Computed values

Within r2SCAN, an O atom (bonded to 3 In and 1 Ga; 3.47 Å from the defect) at interstitial H (charge -1; as H on metal; nearest metals In at 1.8 Å, Ga at 1.9 Å, Ga at 2.5 Å, Ga at 2.8 Å and In at 3.8 Å) in non-crystalline InGaZnO₄ formed by cooling at 3 kelvin per picosecond (remark: not checked against measurements; a learned potential made the glass; usually not the lowest form at this charge; includes a lasting rearrangement of the glass; without the cell's charged background, about 0.2 eV higher per unit of positive charge; with the core hole its sign may differ) is found to have an initial-state O 1s binding energy relative to the average for oxygen in the defect-free film of 0.87 eV and a change in the atom's initial-state O 1s binding energy on introducing the defect of 0.02 eV.
Fᵢ diffusion in AlTiN₂ (space group I4₁/amd) (at the energy minimum F displaces one N atom and sits on its lattice site) was studied in PBEsol on rescaled r2SCAN geometries (remark: not checked against measurements; reaching this path from the most stable site may cost more), where its classical energy barrier to three-dimensional migration (no ZPE) equals 1.30 eV and its migration energy Em for three-dimensional diffusion including r2SCAN ZPE equals 1.32 eV.
An In atom (neighbours O at 2.08, 2.16, 2.18, 2.19 and 2.33 Å; nearest metal Zn at 3.12 Å; 2.14 Å from the defect) at an O vacancy (charge +1; the missing O was bonded to 3 In; nearest metals In at 1.9 Å, In at 2.0 Å, In at 2.1 Å, In at 3.5 Å and In at 3.8 Å) in amorphous ternary oxide containing indium and zinc in a mole ratio of 5 to 1 was studied in LAK on r2SCAN geometries (remark: a learned potential made the glass; it may ionize in a larger cell; this form is never the stable one in HSE06), where its local s spin magnetization inside the PAW sphere equals 0.017 electrons, its np↑ − np↓ within the atomic PAW sphere equals 0.012 electrons and its nd↑ − nd↓ in the atom's PAW sphere equals 0.006 electrons.
Within HSE06, orthorhombic Pca21 HfO₂ in which Al takes 12.5% of the metal sites by filling one adjacent metal plane after another normal to the a axis and 3.12% of the O atoms are removed to balance the charge (σ = 0, Hf₂₈Al₄O₆₂ simulation cell, monodomain, direction 1 = longest axis, direction 3 = +P defined from the fluorite structure) (remark: not checked against measurements; the polar phase is strongly distorted) is found to have a piezoelectric coefficient e33 of -2.74 C m⁻², a piezoelectric coefficient e31 of -3.57 C m⁻², a piezoelectric coefficient e32 of -1.89 C m⁻², a piezoelectric coefficient e15 of -0.42 C m⁻² and a piezoelectric coefficient e24 of 0.23 C m⁻².